Computed values

Calculations on an interstitial P atom beneath the Al₃Ti(110) surface with Al termination (1.4 × 10¹⁴ P atoms/cm², most stable position down to a depth of 2.15 Å) with rev-vdW-DF2 (remark: a host atom moved far off its site; metastable, as a structure with a displaced host atom lies over 1 eV lower) yield a greatest distance moved by a host atom of 1.37 Å and an energy penalty for host lattice deformation of 2.83 eV.
With rev-vdW-DF2, we obtain for an interstitial O atom beneath the ZrSi₂(021) surface with Si termination (with c < a < b, 1.6 oxygen atoms per square nanometre, lowest-energy site up to 2.58 Å beneath the surface) a greatest distance moved by a host atom of 0.39 Å and an energy penalty for host lattice deformation of 1.02 eV.
With rev-vdW-DF2, we obtain for atomic N on the Al-terminated γ-TiAl(110) surface (indices of the four-atom cell, the most weakly bound atom of an adsorbed layer of 4.4 N atoms/nm² (3 per cell), with the others left on the surface, most stable site) a maximal host-lattice displacement u_max produced jointly by all N atoms in the cell of 0.52 Å and an elastic energy stored in the cell's host lattice by all its nitrogen atoms of 1.05 eV.
With rev-vdW-DF2, we obtain for subsurface interstitial H under the Mo(100) surface (the most weakly bound atom of an adsorbed layer of 10.1 H atoms/nm² (8 per cell), with the others left on the surface, most stable site up to 2.15 Å deep) a maximal host-lattice displacement u_max produced jointly by all H atoms in the cell of 0.58 Å and an elastic energy stored in the cell's host lattice by all its hydrogen atoms of 0.91 eV.
Calculations on subsurface chlorine occupying an interstitial position in Cu(100) (1.7 Cl/nm², most stable site at a depth of 2.15–4.3 Å) with rev-vdW-DF2 (remark: metastable, as a structure with a displaced host atom lies over 1 eV lower) yield a greatest distance moved by a host atom of 0.62 Å and an energy penalty for host lattice deformation of 3.01 eV.
With rev-vdW-DF2, we obtain for atomic F on the Sc-terminated ScSi(010) surface (axes c < a < b, 1.7 F atoms/nm², most stable site) a greatest distance moved by a host atom of 0.30 Å and an energy penalty for host lattice deformation of 0.56 eV.
With rev-vdW-DF2, we obtain for atomic F on the stepped Rh(211) surface (1.4 F atoms/nm², most stable site) a greatest distance moved by a host atom of 0.05 Å and an energy penalty for host lattice deformation of 0.05 eV.
Calculations on the transition state for diffusion of B into the Si/Ti-terminated Ti5Si3(0001) surface (2.1 B atoms/nm², between its most stable site on the surface and that up to 2.15 Å deep) with rev-vdW-DF2 yield a greatest distance moved by a host atom of 0.58 Å and an energy penalty for host lattice deformation of 0.88 eV.
With rev-vdW-DF2, we obtain for the transition state for diffusion of H into the Si-terminated PtSi(011) surface (axes b < a < c, the most weakly bound atom of an adsorbed layer of 10.1 H atoms/nm² (8 per cell), with the others left on the surface, between its most stable site on the surface and that up to 2.37 Å deep) a maximal host-lattice displacement u_max produced jointly by all H atoms in the cell of 0.29 Å and an elastic energy stored in the cell's host lattice by all its hydrogen atoms of 0.63 eV.
Calculations on subsurface O interstitial in N-terminated ε-TaN(101̄1) (O coverage 9.5 atoms/nm² (8 per cell), most weakly bound atom at its most stable subsurface site within 2.15 Å of the surface, the rest staying adsorbed) with rev-vdW-DF2 (remark: the layer reconstructs the surface, and other reconstructions may be lower; a whole plane shifted sideways, so it may depend on the slab's size) yield a maximal host-lattice displacement u_max produced jointly by all O atoms in the cell of 1.18 Å and an elastic energy stored in the cell's host lattice by all its oxygen atoms of 12.90 eV.
With rev-vdW-DF2, we obtain for atomic P on the stepped Ir(211) surface (1.4 phosphorus atoms per square nanometre, energetically most favourable site) a greatest distance moved by a host atom of 0.06 Å and an energy penalty for host lattice deformation of 0.06 eV.
Calculations on subsurface oxygen occupying an interstitial position in Pt(111) (O coverage 4.2 atoms/nm² (2 per cell), most weakly bound atom at its most stable subsurface site within 2.15 Å of the surface, the rest staying adsorbed) with rev-vdW-DF2 yield a maximal host-lattice displacement u_max produced jointly by all O atoms in the cell of 0.59 Å and an elastic energy stored in the cell's host lattice by all its oxygen atoms of 1.76 eV.